Simulation summary

1. CaPt$_2$InSn (No. 11): r2SCAN meta-GGA rigidity modulus 11.0 GPa, E 31.9 GPa, Poisson coefficient 0.45, density 9.78 g/cm3, bulk modulus 98.4 GPa, universal anisotropy factor A$_U$ 2.9
2. Ca$_3$Ir$_2$C (No. 15): r2SCAN meta-GGA rigidity modulus 23.9 GPa, E 64.9 GPa, Poisson coefficient 0.36, density 6.70 g/cm3, bulk modulus 70.3 GPa, universal anisotropy factor A$_U$ 3.5
3. ZrInBi (No. 129): r2SCAN+rVV10 rigidity modulus 37.0 GPa, E 92.3 GPa, Poisson coefficient 0.25, density 8.97 g/cm3, bulk modulus 60.5 GPa, universal anisotropy factor A$_U$ 0.97
4. Ni(NO$_3$)$_2$ (nickelous nitrate) (No. 205): r2SCAN+U rigidity modulus 18.6 GPa, E 50.2 GPa, Poisson coefficient 0.35, density 2.98 g/cm3, bulk modulus 54.9 GPa, universal anisotropy factor A$_U$ 1.4
5. Li$_7$Nb$_8$O$_{24}$ (No. 1): r2SCAN meta-GGA rigidity modulus 65.6 GPa, E 164 GPa, Poisson coefficient 0.25, density 4.58 g/cm3, bulk modulus 108 GPa, universal anisotropy factor A$_U$ 0.11
6. CaMnNiAs$_2$ (No. 119): r2SCAN meta-GGA rigidity modulus 23.5 GPa, E 62.2 GPa, Poisson coefficient 0.32, density 5.58 g/cm3, bulk modulus 50.4 GPa, universal anisotropy factor A$_U$ 2.1
7. Sr$_2$MnZrO$_6$ (No. 225): r2SCAN+U rigidity modulus 110 GPa, E 274 GPa, Poisson coefficient 0.24, density 5.58 g/cm3, bulk modulus 179 GPa, universal anisotropy factor A$_U$ 0.12
8. ZrTiAsP (P63mc): r2SCAN meta-GGA rigidity modulus 86.8 GPa, E 215 GPa, Poisson coefficient 0.24, density 5.70 g/cm3, bulk modulus 135 GPa, universal anisotropy factor A$_U$ 0.49
9. Mg$_2$PdSi$_2$ (No. 12): r2SCAN meta-GGA rigidity modulus 35.2 GPa, E 94.0 GPa, Poisson coefficient 0.33, density 4.10 g/cm3, bulk modulus 93.3 GPa, universal anisotropy factor A$_U$ 1.8
10. Hf3VGa2N2 (P3m1): r2SCAN meta-GGA rigidity modulus 105 GPa, E 259 GPa, Poisson coefficient 0.24, density 10.7 g/cm3, bulk modulus 164 GPa, universal anisotropy factor A$_U$ 0.16
11. MoFeRh$_2$ (No. 139): r2SCAN meta-GGA rigidity modulus 119 GPa, E 307 GPa, Poisson coefficient 0.29, density 10.8 g/cm3, bulk modulus 248 GPa, universal anisotropy factor A$_U$ 0.96
12. maxwellite (NaFe(AsO$_4$)F): r2SCAN+U rigidity modulus 45.9 GPa, E 116 GPa, Poisson coefficient 0.27, density 4.05 g/cm3, bulk modulus 81.3 GPa, universal anisotropy factor A$_U$ 0.85
13. BaCa$_2$CuF$_8$ (No. 2): r2SCAN meta-GGA rigidity modulus 24.7 GPa, E 65.3 GPa, Poisson coefficient 0.32, density 4.01 g/cm3, bulk modulus 55.2 GPa, universal anisotropy factor A$_U$ 2.1
14. FeRhSbO$_6$ (No. 163): r2SCAN+U rigidity modulus 87.1 GPa, E 227 GPa, Poisson coefficient 0.30, density 6.39 g/cm3, bulk modulus 184 GPa, universal anisotropy factor A$_U$ 0.30
15. ZrCuZn$_5$ (No. 123): r2SCAN meta-GGA rigidity modulus 55.7 GPa, E 142 GPa, Poisson coefficient 0.27, density 7.24 g/cm3, bulk modulus 104 GPa, universal anisotropy factor A$_U$ 0.90
16. ScAu$_2$ (No. 139): r2SCAN meta-GGA rigidity modulus 51.8 GPa, E 137 GPa, Poisson coefficient 0.33, density 13.3 g/cm3, bulk modulus 131 GPa, universal anisotropy factor A$_U$ 1.3